{"compound": "CH2NC_ad → CH2_ad + CN_ad on NiSi(010) (Ni/Si-term., b < a < c)", "method": "r2SCAN+rVV10//rev-vdW-DF2", "remark": "the same calculation in rev-vdW-DF2 missed its lab check", "transition-state energy relative to the adsorbed reactant [eV]": 1.15}